With GGA-PBEsol, we obtain for the band of the skeletal bend at CH bonded to two C and Ru (mixed with the bend of CH bonded to two C and Ru; skeletal bend at Ru bonded to five C and two O; the higher in wavenumber of 2 such; one mode per cell) at the reacting site before the step O-Ru(EtCp)* + N2H4 → O-Ru(NHNH2)* + EtCpH (earlier: Ru(EtCp)(dmpd) binds at O-H and loses dmpd as Hdmpd; dmpd = 2,4-dimethylpentadienyl) on low-cristobalite SiO2(101) (single-silanol coverage: 4.9 nm⁻²) (1.6 nm² cell) (remark: not checked against measurements; another conformer than in r2SCAN+rVV10; rough, from few k-points) an infrared intensity (per cell, summed over both in-plane directions) of 0.0 km/mol.